Calculated properties

When Ra₃Mo₂O₉ (R3̄c) is calculated with HSE06, the formation energy per atom is -2.50 eV atom⁻¹. We ran r2SCAN on B-tantalum pentoxide (C2/c) and found that its formation energy per atom is -3.09 eV atom⁻¹. Measurements on Ta2O5 (phase not stated) find a formation enthalpy of -489 kcal/mol (298 K). We ran r2SCAN on Zn2GeO4 (R-3) and found that its ρ_calc is 4.78 g/cm³, its energy relative to competing phases is 8 meV/atom and its atomisation energy per atom is 4.34 eV atom⁻¹. Experiment gives Zn2GeO4 (R-3) a density of 4.82 g/cm³ (hexagonal). We ran PBEsol on Mg₃Pd₆Ga₂Sb (I4/mmm) and found that its magnetic moment per atom is 0.00 μB/atom.